DFT results

| Formula | Space group | Theory | Result |
|---|---|---|---|
| V<sub>2</sub>CoRh<sub>5</sub> | Pbam | DFT (r2SCAN) | avg. Bader vol. (V) 9.1 Å³; avg. Bader vol. (Co) 10.9 Å³; avg. Bader vol. (Rh) 15.1 Å³ |
| Ru2TeSe3 | Pm | r2SCAN+rVV10 | avg. Bader vol. (Ru) 14.9 Å³; avg. Bader vol. (Te) 27.4 Å³; avg. Bader vol. (Se) 23.0 Å³ |